Calculated properties

With HSE06 (partly with r²SCAN force constants) + T-matrix, we obtain for bismuth replacing silicon in 4H-carborundum (4H host, defect with net charge +1 on the hexagonal silicon lattice site) (remark: not checked against measurements; the defect's scattering is probably a little low; a charged defect's resonance can depend on the cell's size; from a small supercell, whose images affect the defect strongly) a ν_res, lowest resonant scattering frequency of phonons, sharp or broad, from phase shifts of 3.6 THz.